Simulation summary

| crystal | space group | case | functional | result |
|---|---|---|---|---|
| WSeTe | P3m1 | - | PBE+D3(BJ) | a-axis length 3.381 Å; c 26.52 Å; mass density 9.878 g/cc; ⟨dNN⟩ 2.615 Å |
| dicalcium ruthenate | Cmce | -2% biaxial strain in the (001) plane | r2SCAN | a-axis length 12.27 Å; b 5.182 Å; c 5.419 Å; mass density 4.730 g/cc; ⟨dNN⟩ 2.047 Å; shortest bond length from O to its first coordination sphere 1.932 Å |